Computed values

Compound  System  Method  Remark  ¹⁷O QCC (C_Q) [MHz]
amorphous gallium-zinc oxide (1:5 Ga:Zn)  O atom (bonded to 1 Ga and 3 Zn; 3.51 Å from the defect) at an O vacancy holding two H (charge 0; as two H on metals; the missing O was bonded to 1 Ga and 3 Zn; nearest metals Ga at 1.6 Å, Zn at 2.1 Å, Zn at 2.2 Å, Zn at 3.0 Å and Zn at 3.5 Å)  HSE06 on r2SCAN geometries  such values missed their lab check; a learned potential made the glass; includes a lasting rearrangement of the glass  2.29